DFT results

Within r2SCAN, against HSE06's band edges, Nb on W's site in KBiW2O8 in C2/c is found to have a classical capture barrier height in the configuration coordinate diagram of 0.58 eV.
Na on Cd's site in TlCdI3 in Pnma was studied in the study of a defect (r2SCAN+rVV10, against HSE06's band edges, with one trapped carrier's self-interaction removed), where its classical capture barrier height in the configuration coordinate diagram equals 0.54 eV, its energy of formation of the defect with the Fermi energy at the gap centre, in the growth limit that favours it equals 0.53 eV and its photon energy at the emission maximum equals 1.43 eV.
A Sc dopant on a Si site in AlSi38BC38N2 in Pm was studied in the study of a defect (r2SCAN, against HSE06's band edges, with one trapped carrier's self-interaction removed), where its classical capture barrier height in the configuration coordinate diagram equals 4.35 eV, its acceptor-related photoluminescence band maximum ħω_max equals 1.93 eV and its energy of formation of the defect with the Fermi energy at the gap centre, in the growth limit that favours it equals 2.67 eV.
A Ca dopant on a Sm site in TaSmO4 in C2/c was studied in the study of a defect (r2SCAN, against HSE06's band edges, with one trapped carrier's self-interaction removed), where its classical capture barrier height in the configuration coordinate diagram equals 2.57 eV, its acceptor-related photoluminescence band maximum ħω_max equals 3.59 eV and its energy of formation of the defect with the Fermi energy at the gap centre, in the growth limit that favours it equals -0.12 eV.